DFT results

Ca3LaBi3 (R3c, rhombohedral); r2SCAN+rVV10; net spin moment 0.00 μB per atom
Sr2Sn (Pnma, orthorhombic); r2SCAN+rVV10; net spin moment 0.00 μB per atom
SrPt2Ge2 (P4/nmm); r²SCAN; net spin moment 0.00 μB per atom
WSi (P213, cubic); PBEsol; net spin moment 0.00 μB per atom
Cs2Al[B(OH)4](OH)4 (P42/n); r²SCAN; net spin moment 0.00 μB per atom
KNaBeH4 (P63, hexagonal); r²SCAN; net spin moment 0.00 μB per atom
CrVO4-type GaPO4 (Cmcm); HSE06; net spin moment 0.00 μB per atom
Sb4Te3 (R-3m, rhombohedral); rev-vdW-DF2; net spin moment 0.00 μB per atom
Ni2Ga2Ge (P-3m1, trigonal); r²SCAN; net spin moment 0.00 μB per atom
TlPb(CO3)F (P-6m2); r²SCAN; net spin moment 0.00 μB per atom
Cu2Be3P (R-3m, rhombohedral); PBEsol; net spin moment 0.00 μB per atom
Na20Sr6P3 (P-3, trigonal); PBEsol; net spin moment 0.00 μB per atom
Ca4Bi2Te3Cl2 (P-3m1, trigonal); optB86b-vdW; net spin moment 0.00 μB per atom
MgPt2Al2 (P-3m1, trigonal); r²SCAN; net spin moment 0.00 μB per atom
Y3Pd2Si3 (Cmcm); r2SCAN+rVV10; net spin moment 0.00 μB per atom
KHfSe2 (R-3m); r²SCAN; net spin moment 0.00 μB per atom
Rb2PtICl3 (Amm2, orthorhombic); r2SCAN+rVV10; net spin moment 0.00 μB per atom
CsRb(OCN)2 (Pma2, orthorhombic); r²SCAN; net spin moment 0.00 μB per atom
silver selenide (Ag2Se) (I41/amd, tetragonal); HSE06; net spin moment 0.00 μB per atom
Ca2Sb (I4/mmm, tetragonal); r²SCAN; net spin moment 0.00 μB per atom
LaTiTaO6 (Pna21, orthorhombic); r²SCAN; net spin moment 0.00 μB per atom
YZrSb (P4/nmm, tetragonal); r2SCAN+rVV10 (remark: the magnetic order is undecided); net spin moment 0.17 μB per atom
Na2BeI4 (Pnma, orthorhombic); r²SCAN; net spin moment 0.00 μB per atom
Cs3AuSn4 (Pmmn, orthorhombic); r2SCAN+rVV10; net spin moment 0.00 μB per atom